DFT results

formula & space group & system & theory & remark & theoretical energy of the lowest unoccupied state relative to the highest occupied state [eV] \\
\hline
NbVO5 & #5 & neutral vacant O site (site 1 of 6), 28-atom cell & hybrid DFT (HSE06) & - & 1.855 \\
AgCuAl2S4 & #121 & Ge substituting for Al, 1 in 8 & hybrid DFT (HSE06) & - & 0.000 \\
Sn2SSe2Te & #12 & neutral interstitial Se, 24-atom cell & vdW-DF2 & - & 0.000 \\
stannite-type Cu2HgGeS4 & - & Si substituting for Cu, 10% Si & DFT (PBEsol) & - & 0.000 \\
Cu3Au-type Pd3Sn & - & Ru substituting for Sn, 1 in 8 & optB88-vdW & doubtful: the moment doesn't fit the electron count, so bands are partly filled on this k-mesh & 0.000 \\
Mg3Nb6O11 & #164 & Er substituting for Mg (4-fold site), 1 in 6 & DFT (PBEsol) & - & 0.000 \\
WMo2S5Te & P3m1 & neutral S vacancy (site 1 of 5), 36-atom cell & r²SCAN+rVV10 & - & 0.000 \\
In2PSb & #156 & - & DFT (r2SCAN) & - & 0.000 \\